kononovite (NaMg(SO$_4$)F) / r²SCAN + spin-orbit coupling / valence-band spin splitting Δ$_v$: 0.00 meV / valence-band spin-splitting strength α$_v$: 0.00 eV Å / spin splitting of the conduction band: 0.00 meV / coefficient α of the linear-in-k spin splitting in the conduction band: 0.00 eV Å